First-principles data

compound & case & theory & remark & energy relative to the polar orthorhombic Pca2_1 phase [meV per formula unit] \\
\hline
tetragonal (P42/nmc) Hf0.5Zr0.5O2 with Ga on 6.25% of the cation sites and compensating vacancies on 1.56% of the O sites & stress-free, one quasi-random Hf15Zr15Ga2O63 cell & DFT (r2SCAN) & the same calculation in r2SCAN+rVV10 missed its lab check; the tetragonal cell has distorted in this method & 14.7 \\
lanthanum and gallium co-doped monoclinic ZrO₂ (P21/c) on 3.12% and 3.12% of cation sites respectively, with 1.56% of O sites vacant for charge compensation & stress-free, Zr₃₀LaGaO₆₃ SQS supercell, one configuration & HSE06 on r2SCAN+rVV10 geometries & not checked against measurements & -47.2 \\